Computed values

## CoPtGe2 [P21/m], neutral Ge vacancy (6-fold site), 32-atom cell, from the pure elements
PET-OMat-S (machine-learned potential) results
E_f: 2.44 eV

## KNa2Sb [Fm-3m], (110) surface, 8.2 Å film
r2SCAN results
E_vac − E_CBM: 2.79 eV
measured: KNa2Sb (Fm-3m): electron affinity 1 eV